DFT results

With revTPSS, we obtain for wurtzite SnC a volume of 16.2 Å³ per atom.
Calculations on AgAuMg2 (space group Fm-3m) with PBEsol yield a volume of 17.4 Å³ per atom.
With LDA, we obtain for SnSi4Ge5 (space group I-4m2) (+0.5% uniaxial strain along [110]) a volume of 21.8 Å³ per atom.
Calculations on TaBaO3 (space group Pm-3m) with PBE yield a volume of 14.1 Å³ per atom.
Calculations on In3PAs2 (space group Imm2) with PET-OMat-S (machine-learned potential) yield a volume of 28.5 Å³ per atom.
With MACE-MPA-0+D3(BJ) (machine-learned potential), we obtain for PtRuGeSi (space group P21) (ε_biax = -2.25% in the (010) plane) a volume of 13.7 Å³ per atom.
Calculations on perovskite NiKF3 (+1.2% strain applied along the [110] axis) with PET-OMat-S (machine-learned potential) yield a volume of 13.5 Å³ per atom.
With PBE+U, we obtain for ZnBeS2 (space group R3m) (ε_biax = +2% in the (0001) plane) a volume of 17.9 Å³ per atom.
Calculations on AuTh (space group Cmcm) with r2SCAN yield a volume of 26.1 Å³ per atom.
Calculations on Al2InSc3N6 (space group C2) with r2SCAN+rVV10 yield a volume of 10.6 Å³ per atom.
Calculations on AlSc3O6 (space group R3) with PBE yield a volume of 11.0 Å³ per atom.
With PBE, we obtain for Ni2CoGe6 (space group I4/mmm) a volume of 15.6 Å³ per atom.